Computed values

PBEsol gives BaMgCu5P2 (space group P4/mmm) a density ρ of 6.145 g/cm³, a mean NN distance of 2.471 angstrom, a cell length a of 4.012 angstrom, a c of 9.086 angstrom and an average Cu-site bond length (first coordination sphere) of 2.544 angstrom.
r2SCAN gives PrFeSi (space group P4/nmm) a DOS within ~0.2 eV of E_F of 0.905 states/eV per atom.